{"compound": "α-GaN", "system": "pair made of an iron-on-gallium substitution and a phosphorus-on-nitrogen substitution (FeGa–PN), charge -1, spin 2, about Cs symmetry, nucleus: Ga with 3 N at 1.95 Å and 1 P at 2.20 Å, 3.75 Å from the atom with the most spin", "method": "PBEsol on HSE06 geometries", "remark": "the isotropic part lacks core polarization", "⁶⁹Ga isotropic hyperfine coupling [MHz]": -11.8, "⁶⁹Ga anisotropic hyperfine parameter b (A∥ = a + 2b) [MHz]": 0.19}